Computed values

1. GeBiGaSe4 (I-4m2), fixed GeBiSbSe4 cell: PBEsol theoretical band gap 0.00 eV